First-principles data

monoclinic N$_{3}$Sc$_{4}$ [C2/c] (spin-orbit: if heavy) was studied in r²SCAN, where its resistivity at 300 K of a square wire 8 nm wide in r2SCAN, with any correction for spin-orbit coupling equals 44.3 μΩ cm.

Within r²SCAN, KBeZn12 [Fm-3c] (spin-orbit: if heavy) is found to have a resistivity at 300 K of a square wire 8 nm wide in r2SCAN, with any correction for spin-orbit coupling of 52.5 μΩ cm.

Within r²SCAN, orthorhombic AlCY [Cmcm] is found to have a resistivity at 300 K of a square wire 8 nm wide in r2SCAN, with any correction for spin-orbit coupling of 41.1 μΩ cm, a Drude lifetime of the electrons at 300 K of 28.8 fs, a phonon-limited resistivity at 77 K by Ziman's formula in r2SCAN, with any correction for spin-orbit coupling of 1.87 μΩ cm, a plasma energy in r2SCAN of 2.77 eV, a rise of the phonon-limited resistivity with temperature at 300 K in r2SCAN, with any correction for spin-orbit coupling of 0.459 % per K and a ratio of the highest to the lowest resistivity by direction in r2SCAN, with any correction for spin-orbit coupling of 2.29.

Within r²SCAN, tetragonal Be$_{4}$Co [I4/m] (spin-orbit: if heavy) is found to have a resistivity at 300 K of a square wire 8 nm wide in r2SCAN, with any correction for spin-orbit coupling of 41.3 μΩ cm.

rock-salt TiN [Fm-3m] (spin-orbit: if heavy) was studied in r²SCAN, where its resistivity at 300 K of a square wire 8 nm wide in r2SCAN, with any correction for spin-orbit coupling equals 21.1 μΩ cm.

Within r²SCAN, tetragonal N$_{3}$Sc$_{2}$Ti [I4/mmm] is found to have a resistivity at 300 K of a square wire 8 nm wide in r2SCAN, with any correction for spin-orbit coupling of 25.5 μΩ cm, a Drude lifetime of the electrons at 300 K in r2SCAN, with any correction for spin-orbit coupling of 10.6 fs, a phonon-limited resistivity at 77 K by Ziman's formula in r2SCAN, with any correction for spin-orbit coupling of 1.50 μΩ cm, a plasma energy in r2SCAN, with any correction for spin-orbit coupling of 5.00 eV, a rise of the phonon-limited resistivity with temperature at 300 K in r2SCAN, with any correction for spin-orbit coupling of 0.447 % per K and a ratio of the highest to the lowest resistivity by direction of 1.44.